SrHo2S4 (Pnma): theory against experiment

### Density
| source | value | notes |
|---|---|---|
| measured | 5.37 g/cm³ | CaFe2O4 type, X-ray density |
| r²SCAN | 5.34 g/cm³ | calculated |